Calculated properties

Within the RPA on formation and cohesion (on r²SCAN's orbitals), Y5Ir3 in P63/mcm is found to have a cohesive energy by the RPA of 6.14 eV per atom and a formation energy by the RPA of -0.753 eV per atom.

tetragonal HfO<sub>2</sub> was studied in the RPA on formation and cohesion (on r²SCAN's orbitals), where its cohesive energy by the RPA equals 7.48 eV per atom and its formation energy by the RPA equals -3.73 eV per atom. Experiment gives HfO2 (phase not stated) a cohesive energy of 7.98 eV per atom (atomization enthalpy at 298 K, from measured heats, thermochemical cycle) and a formation enthalpy of -1118 kJ/mol, or -3.8609 eV/atom.